orthorhombic Sr2HgAs2 (Cmc21) was studied in SG4, where its formation energy equals -0.87 eV/atom.